With transition-state theory on optB88-vdW//r²SCAN+rVV10, we obtain for the reaction Mo(NtBu)2(NMe2)* + H2 → MoH(NtBu)2* + HNMe2 on β-Si3N4(0001) with 6.0 OH and 6.0 NH per nm², carrying the product of O-H* + Mo(NtBu)2(NMe2)2 → O-Mo(NtBu)2(NMe2)* + HNMe2 (1.50 nm² cell, gas at 10 Pa) (remark: not checked against measurements; the adsorbed and transition states count from slightly different forms of the surface; the precursor's own reaction is doubtful; the reference surface relaxed to a lower form; the slab has a lower form) a log10 of the net rate per site in s⁻¹ at 150 °C, ignoring competing reactions of -15.2, a log10 of the net rate per site in s⁻¹ at 250 °C, ignoring competing reactions of -11.8, a log10 of the net rate per site in s⁻¹ at 350 °C, ignoring competing reactions of -9.4 and a log10 of the net rate per site in s⁻¹ at 450 °C, ignoring competing reactions of -7.8.
Calculations on H2O adsorbed on a full inhibitor layer of 3-hexyne (bound by hexyne → C6H9* + ½ H2; 3.0 per nm²) on bare Pt(111) (1.67 nm² cell) with rev-vdW-DF2//r²SCAN+rVV10 (remark: r2SCAN+rVV10 missed its lab check on layers' densities and losses) yield a non-dissociative adsorption energy (negative if bound) of -0.23 eV.
Calculations on bis(cyclopentadienyl)cobalt adsorbed on a full inhibitor layer of aniline (bound by aniline → C6H6N* + ½ H2; 1.9 per nm²) on bare (0001) face of ruthenium (1.57 nm² cell) with rev-vdW-DF2//r²SCAN+rVV10 (remark: not checked against measurements) yield a non-dissociative adsorption energy (negative if bound) of -0.96 eV.
Calculations on the reaction O-H* + HfCl4 → O-HfCl3* + HCl on hydroxylated rutile SnO<sub>2</sub> (110) slab with 4.7 terminal OH/nm² and 4.7 bridging OH/nm² (1.29 nm² cell, gas at 10 Pa) with transition-state theory on HSE06-D3(BJ)//r²SCAN+rVV10 (remark: not checked against measurements; sensitive to the slab's thickness) yield an activation energy from the local Arrhenius slope for gaseous product desorption at 250 °C of 0.35 eV and a log10 of the desorption rate constant of the gaseous product in s⁻¹ at 250 °C of 12.2.
With rev-vdW-DF2//r²SCAN+rVV10, we obtain for MoCl5 adsorbed on a full inhibitor layer of (dimethylamino)trimethylsilane (bound by SiMe3(NMe2) + F* → C2H6N* + SiC3H9F; 2.5 per nm²), less one molecule per cell, on a-HfO<sub>2</sub> (F coverage: 6.7 nm⁻²) (1.19 nm² cell) (remark: not checked against measurements; one patch of a glass that a learned potential made; the slab has a lower form) a non-dissociative adsorption energy (negative if bound) of -1.29 eV.
Calculations on the reaction O-H* + HfCl4 → O-HfCl3* + HCl at a full inhibitor layer of (dimethylamino)trimethylsilane (bound by SiMe3(NMe2) → SiC3H9* + C2H6N*; 0.7 per nm²) on SiO<sub>2</sub> (amorphous, dried, strained exposed Si, 1.4 free OH/nm²) (1.45 nm² cell, gas at 10 Pa) with transition-state theory on rev-vdW-DF2//r²SCAN+rVV10 (remark: not checked against measurements; one patch of a glass that a learned potential made; the slab has a lower form; with estimated vibrations) yield a log10 of the net rate per site in s⁻¹ at 150 °C, ignoring competing reactions of 2.7, a log10 of the net rate per site in s⁻¹ at 250 °C, ignoring competing reactions of 2.0 and a log10 of the net rate per site in s⁻¹ at 350 °C, ignoring competing reactions of 1.7.
With transition-state theory on r²SCAN+rVV10, we obtain for the reaction MoOCl4 → MoCl4* + O* on Si<sub>0.5</sub>Ge<sub>0.5</sub>(100)-(2×1) with the dangling bond of each dimer atom saturated by one H (1.22 nm² cell, gas at 10 Pa) (remark: this method missed its lab check on sticking probabilities; a higher saddle may lie on the way; an electron probably moves on adsorption; one random arrangement of the alloy; other bonds change too; the product can fall back, so it assumes a further step that takes 1 s; with estimated vibrations) a log10 of the net rate per site in s⁻¹ at 150 °C, ignoring competing reactions of -0.5, a log10 of the net rate per site in s⁻¹ at 250 °C, ignoring competing reactions of -0.3, a log10 of the net rate per site in s⁻¹ at 350 °C, ignoring competing reactions of -0.4 and a log10 of the net rate per site in s⁻¹ at 450 °C, ignoring competing reactions of -1.8.
Calculations on the reaction F* + Hf(MeCp)2Me(OMe) → OMe* + Hf(MeCp)2MeF (Hf(MeCp)2Me(OMe) = methoxo(methyl)bis(methylcyclopentadienyl)hafnium) on a-Al<sub>2</sub>O<sub>3</sub> (F coverage: 7.2 nm⁻²) (2.22 nm² cell) with r²SCAN+rVV10 (remark: one patch of a glass that a learned potential made; the slab has a lower form) yield a Bader partial charge on the reacting Al atom in the transition-state structure of 2.60 e, a Bader partial charge on the reacting F atom in the transition-state structure of -0.83 e, a Bader partial charge on the reacting Hf atom in the transition-state structure of 2.26 e and a Bader partial charge on the reacting O atom in the transition-state structure of -1.40 e.
With r²SCAN+rVV10, we obtain for the reaction Ru(tmm)(CO)3 → Ru(tmm)(CO)2* + CO* (Ru(tmm)(CO)3 = tricarbonyl(trimethylenemethane)ruthenium) at a full inhibitor layer of benzoic acid (bound by PhCOOH → C7H5O2* + ½ H2; 5.6 per nm²), less one molecule per cell, on bare TiN(100) surface (1.78 nm² cell) (remark: not checked against measurements; from a constrained structure, not a true saddle; other bonds change too) a ΔE<sub>TS</sub> (vs. separated reactants) of 3.64 eV, an activation barrier from the adsorbed state of 4.07 eV and a change in transition-state energy on inhibition, inhibited minus uninhibited, most favourable site on each surface of 4.41 eV.
With transition-state theory on r²SCAN+rVV10, we obtain for the reaction MoCl5 → MoCl5* (between the inhibitors) at a full inhibitor layer of ethanol (bound by EtOH → C2H5O* + ½ H2; 5.4 per nm²) on bare (0001) face of cobalt (1.47 nm² cell, gas at 10 Pa) (remark: not checked against measurements; from a constrained structure, not a true saddle; the inhibitors move aside, over an unknown barrier; the top may be a constrained point on the way into the layer; with estimated vibrations) a log10(k<sub>rev</sub>/s⁻¹) at 400 °C of 3.7.
With transition-state theory on rev-vdW-DF2//r²SCAN+rVV10, we obtain for HfCl4 adsorbed on a full inhibitor layer of benzoic acid (bound by PhCOOH → C7H5O2* + ½ H2; 5.4 per nm²), less one molecule per cell, on bare (111) face of copper (1.48 nm² cell, gas at 10 Pa) (remark: not checked against measurements; with estimated vibrations) a log10 of the equilibrium site occupancy (fraction of sites) by the intact molecule at 250 °C, neglecting reactions of -10.5.
With transition-state theory on optB88-vdW//r²SCAN+rVV10, we obtain for the reaction [C4H9S]* + Ru(EtCp)2 → EtCp* + [C4H9S]Ru(EtCp) (Ru(EtCp)2 = bis(ethylcyclopentadienyl)ruthenium) at a full inhibitor layer of butanethiol (bound by BuSH + OH* → C4H9S* + H2O; 5.8 per nm²), less one molecule per cell, on hexagonal La<sub>2</sub>O<sub>3</sub>(0001) surface with a hydroxyl density of 10.0 OH/nm² (1.20 nm² cell, gas at 10 Pa) (remark: not checked against measurements; from a constrained structure, not a true saddle; other bonds change too; the final products' energy is unknown; the slab has a lower form; the surface has many forms, and lower ones may exist; with estimated vibrations) a log10 of the net rate per site in s⁻¹ at 150 °C, ignoring competing reactions of -65.8, a log10 of the net rate per site in s⁻¹ at 250 °C, ignoring competing reactions of -53.5 and a log10 of the net rate per site in s⁻¹ at 350 °C, ignoring competing reactions of -45.2.
Calculations on the reaction C2H3O2* + H2O → AcOH + OH* at a full inhibitor layer of acetic acid (bound by AcOH + OH* → C2H3O2* + H2O; 4.1 per nm²) on amorphous MoO3 with 4.1 OH per nm² (a model of molybdenum's native oxide) (1.46 nm² cell, gas at 10 Pa) with transition-state theory on ωB97M-V//r²SCAN+rVV10 (remark: r2SCAN+rVV10 missed its lab check on layers' densities and losses; an upper limit; from a constrained structure, not a true saddle; one patch of a glass that a learned potential made; the loss may only thin the layer; with estimated vibrations) yield a log10 of the net rate per site in s⁻¹ at 150 °C, ignoring competing reactions of -0.5, a log10 of the net rate per site in s⁻¹ at 250 °C, ignoring competing reactions of 0.2, a log10 of the net rate per site in s⁻¹ at 350 °C, ignoring competing reactions of 0.7 and a log10 of the net rate per site in s⁻¹ at 450 °C, ignoring competing reactions of 1.1.
With transition-state theory on r²SCAN+rVV10 (no better than guessing on published processes), we obtain for the initial uptake of dimethylbis(methylcyclopentadienyl)hafnium with no inhibitor on clean Cu(111) compared with amorphous TiO<sub>2</sub> with an OH density of 4.1 nm⁻² (precursor at 10 Pa) (remark: this method missed its lab check on sticking probabilities; first steps on ideal surfaces, not a film's selectivity; one patch of a glass that a learned potential made; the limits are for a further step that takes 1 s or no time; this approach missed its lab check on selectivity; uptake on Cu(111) may be too high) a lower limit of log10 r<sub>uptake</sub>(Cu(111)) − log10 r<sub>uptake</sub>(TiO<sub>2</sub>) at 150 °C of -4.6, a lower limit of log10 r<sub>uptake</sub>(Cu(111)) − log10 r<sub>uptake</sub>(TiO<sub>2</sub>) at 250 °C of -4.6, a lower limit of log10 r<sub>uptake</sub>(Cu(111)) − log10 r<sub>uptake</sub>(TiO<sub>2</sub>) at 350 °C of -4.4, an upper bound of log_10(r_Cu(111)/r_TiO<sub>2</sub>), r = uptake rate, at 150 °C of 0.0, an upper bound of log_10(r_Cu(111)/r_TiO<sub>2</sub>), r = uptake rate, at 250 °C of -2.1 and an upper bound of log_10(r_Cu(111)/r_TiO<sub>2</sub>), r = uptake rate, at 350 °C of -2.6.
Calculations on an inhibitor layer of butanethiol (bound by BuSH → C4H9S* + ½ H2) on bare (110) face of tungsten (1.48 nm² cell, 0.7 molecules per nm²) with r²SCAN+rVV10 yield a work function of 4.25 eV.
With transition-state theory on r²SCAN+rVV10 (no better than guessing on published processes), we obtain for the initial uptake of MoF6 with no inhibitor on bare Mo(110) vs. GaN(0001) with θ(OH) = 0.75 and θ(H<sub>2</sub>O) = 0.25 per top Ga atom (precursor at 10 Pa) (remark: this method missed its lab check on sticking probabilities; first steps on ideal surfaces, not a film's selectivity; the slab has a lower form; this approach missed its lab check on selectivity; uptake on GaN may be too high; uptake on Mo(110) may be too high) a log10(R_Mo(110)/R_GaN) for uptake at 250 °C of 0.0, a log10(R_Mo(110)/R_GaN) for uptake at 400 °C of 0.0 and a log10(R_Mo(110)/R_GaN) for uptake at 550 °C of 0.0.
Calculations on the reaction HfCl4 → HfCl3* + Cl* at a full inhibitor layer of aniline (bound by aniline → aniline*; 1.3 per nm²), less one molecule per cell, on bare (111) face of iridium (1.59 nm² cell, gas at 10 Pa) with transition-state theory on optB88-vdW//r²SCAN+rVV10 (remark: not checked against measurements; the product can fall back, so it assumes a further step that takes 1 s; with estimated vibrations) yield a log10 of the net rate per site in s⁻¹ at 150 °C, ignoring competing reactions of -3.6, a log10 of the net rate per site in s⁻¹ at 250 °C, ignoring competing reactions of -2.8 and a log10 of the net rate per site in s⁻¹ at 350 °C, ignoring competing reactions of -2.2.
Calculations on the reaction MoCl5 → MoCl4* + Cl* at a full inhibitor layer of phenylphosphonic acid (bound by PhPO3H2 → PC6H6O3* + ½ H2; 2.0 per nm²) on bare (110) face of molybdenum (1.54 nm² cell) with r²SCAN+rVV10 (remark: not checked against measurements; from a constrained structure, not a true saddle; the inhibitors move aside, over an unknown barrier) yield a ΔE<sub>TS</sub> (vs. separated reactants) of -1.57 eV.
With transition-state theory on r²SCAN+rVV10, we obtain for the reaction Ru(dmbd)(CO)3 → C9H9O3Ru* + H* (by C-H scission; Ru(dmbd)(CO)3 = tricarbonyl(2,3-dimethylbutadiene)ruthenium) on bare WC(0001), ending in W (0.88 nm² cell, gas at 10 Pa) (remark: this method missed its lab check on sticking probabilities; a lower path may exist; crowded by its periodic images; with estimated vibrations) a log10 of the net rate per site in s⁻¹ at 150 °C, ignoring competing reactions of 4.1, a log10 of the net rate per site in s⁻¹ at 250 °C, ignoring competing reactions of 4.1, a log10 of the net rate per site in s⁻¹ at 350 °C, ignoring competing reactions of 4.1 and a log10 of the net rate per site in s⁻¹ at 450 °C, ignoring competing reactions of 4.1.
Calculations on the reaction Si-H* + MoCl5 → Si-Cl* + MoHCl4 at a full inhibitor layer of butanethiol (bound by BuSH + NH2* → C4H9S* + NH3; 3.4 per nm²), less one molecule per cell, on Si(100)-(2×1), with one NH2 and one H on each dimer, and every NH2 on the same side of the row (1.18 nm² cell, gas at 10 Pa) with transition-state theory on rev-vdW-DF2//r²SCAN+rVV10 (remark: not checked against measurements; an electron may have moved between the precursor and the surface; with estimated vibrations) yield a log10 of the net rate per site in s⁻¹ at 250 °C, ignoring competing reactions of 0.4, a log10 of the net rate per site in s⁻¹ at 400 °C, ignoring competing reactions of 0.2 and a log10 of the net rate per site in s⁻¹ at 550 °C, ignoring competing reactions of 0.1.
Calculations on tetrakis(dimethylamido)hafnium adsorbed on a full inhibitor layer of 3-hexyne (bound by hexyne → C6H9* + H*; 2.6 per nm²), less one molecule per cell, on bare C54-TiSi2(001) (1.57 nm² cell) with transition-state theory on rev-vdW-DF2//r²SCAN+rVV10 (remark: not checked against measurements; the slab has a lower form; with estimated vibrations) yield a 150 °C rate constant for desorption as the intact molecule, as log10(k/s⁻¹) of 4.0, a 250 °C rate constant for desorption as the intact molecule, as log10(k/s⁻¹) of 7.9 and a 350 °C rate constant for desorption as the intact molecule, as log10(k/s⁻¹) of 10.5.
With r²SCAN+rVV10, we obtain for the reaction O-H* + hexyne → O-(hexyne·H)* (with one of the surface's O pulled off it and onto the C; hexyne = 3-hexyne) on Cu<sub>2</sub>O(100) slab with 5.6 bridge-bonded OH per nm² (native Cu oxide model) (1.43 nm² cell) (remark: not checked against measurements) a ΔE<sub>rxn</sub> (separated reactants → adsorbed products) of -1.62 eV.
Calculations on the reaction [C4H9O3P]H* + HfCl4 → [C4H9O3P]HfCl3* + HCl at a full inhibitor layer of butylphosphonic acid (bound by BuPO3H2 + OH* → PC4H10O3* + H2O; 1.4 per nm²) on amorphous WO3 with 4.1 OH per nm² (a model of tungsten's native oxide) (1.46 nm² cell, gas at 10 Pa) with transition-state theory on HSE06-D3(BJ)//r²SCAN+rVV10 (remark: not checked against measurements; an unconfirmed saddle; one patch of a glass that a learned potential made; with estimated vibrations) yield an Arrhenius activation energy for reaction from the adsorbed state (250 °C) of 0.46 eV, a base-10 logarithm of the unimolecular rate constant from the adsorbed state in s⁻¹ at 250 °C of 8.6 and a log10 of the reactive sticking coefficient at 250 °C of 0.0.
With transition-state theory on optB88-vdW//r²SCAN+rVV10, we obtain for the reaction O-H* + HfCp(NMe2)3 → O-Hf(NMe2)3* + CpH (HfCp(NMe2)3 = (cyclopentadienyl)tris(dimethylamido)hafnium) on OH-functionalized 4H-SiC(0001) with one group on each top-layer Si atom (0.98 nm² cell, gas at 10 Pa) (remark: r2SCAN+rVV10 missed its lab check on sticking probabilities; on the hexagonally stacked one of this polytype's two terraces; the saddle may be that of another motion; with estimated vibrations) a base-10 logarithm of the unimolecular rate constant from the adsorbed state in s⁻¹ at 250 °C of -5.8.